Simulation summary

Task: estimate the PBE result for HfZrGeSiO8 in I-4 (-1.6% axial strain in the [001] direction).
Answer: volume per atom 10.3 Å³/atom

Q: What does PBEsol give for Ga8N5P3 in P3m1 (+3% (0001) biaxial strain, out-of-plane dimension fixed)?
A: The theoretical E_gap is 0.00 eV.

Q: What does PBEsol give for ordered Ge0.5Si0.5O2 in Cmmm (at a pressure of 3 GPa)?
A: The theoretical E_g (direct) is 3.269 eV.

Task: estimate the RPBE result for NiPtS2 in P-3m1.
Answer: theoretical E_gap 0.00 eV

Q: What does PBEsol give for Cs2CdSnBr5Cl in Amm2?
A: The effective mass of electrons is 0.28 m_0.

Q: What does LDA give for ScGaAlN3 in P3m1 (remark: doubtful: it includes the strain energy of another functional's geometry)?
A: The E_form is -1.61 eV/atom.

Task: estimate the PET-OMat-S (machine-learned potential) result for Ta4ZrN5 in P-6m2.
Answer: C44 166.7 GPa, polycrystalline Poisson's ratio ν (Hill average) 0.235, polycrystalline longitudinal elastic wave velocity v_l 6.602 km s⁻¹, polycrystalline transverse sound velocity 3.885 km s⁻¹ and θ_D from the mean sound velocity 573.1 K

Task: estimate the PBE result for SrCa2Ni3O6 in Cmmm.
Answer: crystal density 5.021 g/cm^3, mean nearest-neighbor separation 2.059 Å, unit-cell parameter a 5.391 Å, unit-cell parameter b 16.17 Å, unit cell dimension c 3.337 Å and mean distance between the nickel site and the 4 closest atoms 1.907 Å

Task: estimate the PBE result for Ga4Al2P3Sb3 in P-4m2 (-2.4% axial strain in the [110] direction).
Answer: unit-cell parameter a 4.108 Å, unit cell dimension c 17.74 Å, crystal density 4.390 g/cm^3, mean nearest-neighbor separation 2.486 Å, shortest Al–X distance (X in the first shell) 2.431 Å and longest center-to-vertex distance in the Al coordination polyhedron 2.633 Å

Task: estimate the AM05 result for zinc-blende Si0.5Ge0.5 (strained +3.38% in shear between [110] and [001]).
Answer: lowest q = 0 optical phonon frequency ν_opt (minus sign if imaginary) 405.6 cm^-1

Q: What does PBEsol give for La2RuAlO6 in P4/mmm (at a pressure of 9 GPa)?
A: The net magnetization is 0.01 μB per atom.

Task: estimate the PBEsol result for Co5Ni3SiGe3 in P3m1 (at a pressure of 12 GPa).
Answer: volume per atom 10.5 Å³/atom

Task: estimate the HSE06@PBE result for HfZrO4 in Pmmn (+2% biaxial strain in the (001) plane, other dimensions held).
Answer: theoretical E_gap 5.93 eV

Q: What does PBE+U give for GdMn4P12 in Im-3?
A: The volume per atom is 14.7 Å³/atom.

Q: What does HSE06@PBE give for K4CdP2 in R-3m (+3% axial strain in the [0001] direction)?
A: The theoretical E_gap is 1.57 eV.

Task: estimate the PBE result for ScLaAl2O6 in P-3m1.
Answer: low-frequency dielectric constant 22.8